Computed values

Formula  Symmetry  Method  Remark  Result
monoclinic C10H4Br4N2  No. 9  DFT (LDA)  -  me* 3.40 m0
tetragonal intermetallic WCo2Ni  No. 123  vdW-DF-C09  doubtful: the average over energy may be far from the value at the Fermi level itself, and can even change the other way  electronic density of states near the Fermi level (within about 0.2 eV) 0.531 states/eV per atom